Simulation summary

Within r²SCAN+D4, a freestanding sheet of CuTeSeCl (space group #14) (2 layers) is found to have an ionization potential (IP) of 5.42 eV.
The (100) facet of EuFCl (space group #129) (10.1 Å film) was studied in HSEsol, where its ionization potential (IP) equals 3.56 eV.
The (010) facet of Zn3Mg2S4Se (space group #8) (3.9 Å film) was studied in r²SCAN, where its ionization potential (IP) equals 6.53 eV.
Within r²SCAN, the (11-20) surface of MgCd2HgTe4 (space group R3m) (11.5 Å film) is found to have an ionization potential (IP) of 5.48 eV.